Calculated properties

Calculations on a neutral Si vacancy (site 4 of 5) in C8 Si5 Ta3 (Pm) (cell size N_atoms = 32) with DFT-PBEsol yield a density of states within about 0.4 eV of the Fermi energy of 0.232 states/eV per atom.

Calculations on a (11-20) slab of Co2 Ge2 Ni1 Pd1 (P3m1) (8.0 Å thick film) with HISS (remark: doubtful: it includes the strain energy of another functional's geometry) yield a surface energy of 0.81 J/m².

With hybrid DFT (HSE06), we obtain for a (010) slab of Ir5 V1 (Cmmm) (11.4 Å thick film) (remark: doubtful: it includes the strain energy of another functional's geometry) a surface energy of 3.03 J/m².

Calculations on Br3 Ca1 Tl1 (P21/m) with r2SCAN+rVV10 yield a reciprocal of the direction-averaged inverse hole effective mass of 0.971 m0.

With HISS, we obtain for a (11-20) slab of Cu1 K1 Te1 (P-6m2) (15.4 Å thick film) a calculated smallest direct gap of 2.325 eV.

With MS-PBEl, we obtain for a neutral Zr vacancy in O6 Pb1 Ru2 Zr1 (R3) (40-atom supercell, referenced to the pure elements) (remark: doubtful: it includes the strain energy of another functional's geometry) a ΔEf of 6.30 eV.

With DFT (r2SCAN), we obtain for the (100) surface of CoAgAl2 (I-4m2) (11.0 Å film) an electron work function of 4.05 eV.

Calculations on Na2TiTeO6 (R-3) with MACE-MPA-0 (machine-learned potential) (remark: without LO-TO splitting) yield a highest phonon wavenumber at q = 0 (without LO–TO splitting) of 785 cm⁻¹.

Calculations on Mg3Cd3S2Te4 (P1) with DFT (LDA) yield a calculated largest Eg near the Fermi energy of 0.970 eV and a calculated highest occupied to lowest unoccupied eigenvalue gap of 0.970 eV.

Calculations on Ag2 Sr1 Te2 (I4/mmm) with DFT (r2SCAN) yield an electron effective mass of 0.24 m0.

With DFT (r2SCAN), we obtain for Nb1 Ta1 V5 (P-1) a mass per unit volume of 8.528 g/cm^3, a mean nearest-neighbor separation of 2.552 angstrom, a cell parameter a of 5.374 angstrom, a lattice constant b of 6.842 angstrom, a lattice constant c of 6.900 angstrom and an average distance d_avg from Ta to the 8 nearest atoms of 2.710 angstrom.

With DFT (r2SCAN), we obtain for Ag1 Al3 Ti2 (Cmmm) a density of states within about 0.2 eV of the Fermi energy of 0.446 states/eV per atom.

With DFT-PBEsol, we obtain for a (110) slab of Ag1 Cu4 (P4/nmm) (7.6 Å thick film) an electron work function of 4.66 eV.

Calculations on B4 C1 O4 (I-4) with GW (G0W0@r2SCAN) yield a calculated band-gap energy of 7.65 eV.

With HISS, we obtain for a (100) slab of Ge3 Ni1 Y1 (Cmmm) (6.1 Å thick film) (remark: doubtful: it includes the strain energy of another functional's geometry) a surface energy of 1.37 J/m².

Calculations on La4Zn8InGa3 (Fmm2) with DFT (r2SCAN) yield a ΔEf of -0.46 eV per atom.

With HSE03, we obtain for Ni2 Si1 Y2 (C2/m) a density of states within about 0.4 eV of the Fermi energy of 0.512 states/eV per atom.

Calculations on Hg1 In4 Te3 (P2/c) with GAM yield a density of states within about 0.4 eV of the Fermi energy of 0.377 states/eV per atom.

With optB88-vdW, we obtain for a neutral Te vacancy (site 3 of 3) in Mo2Re2S5Te3 (Pm) (48-atom cell, from the pure elements) (remark: doubtful: it includes the strain energy of another functional's geometry) a ΔEf of 0.66 eV.

Calculations on NiAu3 (P4/mmm) with DFT-PBEsol yield a cell parameter a of 2.883 angstrom, a lattice constant c of 7.373 angstrom, a mass per unit volume of 17.60 g/cm^3, a mean nearest-neighbor separation of 2.684 angstrom and a minimum interatomic distance of 2.618 angstrom.

With DFT (LDA), we obtain for a neutral H interstitial defect in Ag1 Al5 (P4/mmm) (cell size N_atoms = 24) (remark: doubtful) a density of states within about 0.4 eV of the Fermi energy of 0.340 states/eV per atom.

With vdW-DF2, we obtain for a (001) slab of Al1 Ga2 In1 O6 (C2/c) (10.4 Å thick film) (remark: doubtful: it includes the strain energy of another functional's geometry) a surface energy of 1.25 J/m².

With DFT-PBEsol, we obtain for a (001) slab of Al2 Ni1 Ti1 (Cmcm) (15.6 Å thick film) an electron work function of 4.06 eV.

Calculations on Si-site Sb in hexagonal WSi2 (sublattice concentration 1/18) with WC (remark: doubtful: it includes the strain energy of another functional's geometry) yield a ΔE_sub of 3.21 eV.

Calculations on Ga-site Zn in As3 Ga3 Sc10 (P-62m) (sublattice concentration 1/6) with DFT-PBEsol yield a ΔE_sub of 1.09 eV.

Calculations on Pd substituting for Y in β-Y2Si2O7 (C2/m) (1 in 6) with DFT-PBEsol yield a total spin magnetic moment of the cell of 1 μB and a max. atomic spin moment ms of 0.576 μB.

With DFT-PBEsol, we obtain for Co-site Pd in Al1 Be4 Co1 (F-43m) (sublattice concentration 1/8) (remark: doubtful: the moment doesn't fit the electron count, so bands are partly filled on this k-mesh) a total spin magnetic moment of the cell of 0.518 μB and a max. atomic spin moment ms of 0.068 μB.

With r2SCAN+D3(BJ), we obtain for Ca2Mn3ReO16 (Cm) an average distance d_avg from Mn to the 4 nearest atoms of 1.593 angstrom and an average distance d_avg from Re to the 4 nearest atoms of 1.724 angstrom.

Calculations on a (100) slab of Hf1 N5 Nb4 (I4/m) (14.1 Å thick film) with HISS (remark: doubtful: it includes the strain energy of another functional's geometry) yield a surface energy of 1.93 J/m².

Calculations on a neutral Cd vacancy (site 3 of 3) in B2 Cd3 O6 (P-1) (44-atom supercell, referenced to the pure elements) with r2SCAN+D3(BJ)-ATM (remark: doubtful: it includes the strain energy of another functional's geometry) yield a ΔEf of 5.52 eV.

With DFT-PBEsol, we obtain for Nb3 S10 Ta1 (P1) (remark: doubtful: the gap is so narrow that the bands may be inverted) an electron effective mass of 0.66 m0.

Calculations on Nb-site Sb in WC-type NbN (sublattice concentration 1/18) with DFT-PBEsol yield a ΔE_sub of 5.30 eV.